When V_{Sr}[0] in NbLuSr2O6 (No. 14) (40-atom simulation cell) is calculated with WC, the total spin moment per cell is 2 μB and the maximum local spin moment is 0.188 μB.